Simulation summary

ferroelectric Pca2_1 Hf0.5Zr0.5O2(111) film sandwiched between Ru(0001) electrodes under short-circuit conditions, 6 cation planes thick, ordered alloy, at -2% biaxial strain, hcp Ru strained to fit the film, abrupt single-domain model, polarization counted from cubic fluorite, at the interface that the polarization points away from
functional: r2SCAN+rVV10
remark: not checked against measurements
areal density of Hf(film)–Ru(electrode) contacts: 16.1 per nm²
shortest distance from a film hafnium atom to an electrode ruthenium atom: 3.06 Å
⟨d⟩ of Hf(film)–Ru(electrode) contacts: 3.48 Å